Computed values

crystal  space group  theory  result
TlGaCl5  P-1, #2  r2SCAN+rVV10  3p orbital population per Cl atom (occupied states) 5.4; occupied Cl 3p band center relative to the valence band maximum -1.45 eV
BaIrSn3  I4mm, #107  DFT-r2SCAN  N(E_F) 0.35 per eV per atom
Tl2HgUBr6  P1, #1  r2SCAN+U shifted to the HSE06 gap  refractive index for 589 nm light polarised at an angle of 11° to the a-axis 1.94; refractive index n at 13° from [010] (λ = 589 nm) 1.97; index of refraction at 589 nm almost perpendicular to the ab-plane 1.99
La2BiCuSe5  Cmc21, #36  r2SCAN shifted to the HSE06 gap + spin-orbit coupling  calculated absorption onset relative to the band gap 0.22 eV; direct optical absorption onset E_onset at 10 μm⁻¹ 1.52 eV; direct optical absorption coefficient α at λ = 589 nm 21 per μm; maximum theoretical PV efficiency for a 0.5-micrometer-thick absorber (direct absorption only) 18.1 %
Ni3CoSe4  P-43m, #215  DFT-r2SCAN  atomic volume 18.6 A^3/atom
Ca5Zn3  P4/mmm, #123  DFT-r2SCAN  bulk modulus 28 GPa
Ni2Si(P2O7)2  C2/c, #15  r2SCAN+U  fractional change in magnetic moment per fractional change in volume 0.00; inverse volume compressibility 76.0 GPa
Cu2Ge3Te4  C2/m, #12  r2SCAN+rVV10  3d orbital population per Cu atom (occupied states) 9.8; occupied Cu 3d band center relative to the valence band maximum -2.63 eV; 4s orbital population per Ge atom (occupied states) 1.9; occupied Ge 4s band center relative to the valence band maximum -7.53 eV; 4p orbital population per Ge atom (occupied states) 2.1; 5s orbital population per Te atom (occupied states) 1.8
BaAg2GaF8  P-1, #2  DFT-HSE06  calculated E_g 0.78 eV
K5AgI4  I4/mmm  r2SCAN + spin-orbit coupling  r2SCAN band gap with spin-orbit coupling 1.98 eV
C20H22N4O6  P-1  r2SCAN+rVV10  conduction-band density-of-states effective mass 11 mₑ; N_c at 300 K 8.6e+20 cm^-3; energy separation to the next conduction band 0.01 eV; hole effective mass m_h* 4.1 mₑ; density-of-states mass m_d* for holes 4.2 mₑ; effective density of states at the valence band edge at 300 K 2.1e+20 cm^-3
NaLuSe2  R-3m, #166  r2SCAN+rVV10  formation energy from the elements -1.93 eV/atom
Zr4VN4  I4/m  DFT-r2SCAN  Zr-4d N(E_F) per eV per Zr atom 0.23; V-3d N(E_F) per eV per V atom 0.38; N-2p N(E_F) per eV per N atom 0.054
La2PdAgZn4  Amm2, #38  DFT-r2SCAN  R(450 nm) 53 %; R(550 nm) 60 %; R(633 nm) 56 %; R(650 nm) 57 %
B2 MgPd  -  DFT-r2SCAN  Drude plasma frequency 7.84 eV; root-mean-square Fermi velocity 9.66 ×10⁵ m/s; ρ·λ 8.01 ×10⁻¹⁶ Ω m²
Sc3CoGa  Fmmm, #69  DFT-r2SCAN  formation energy from the elements -0.34 eV/atom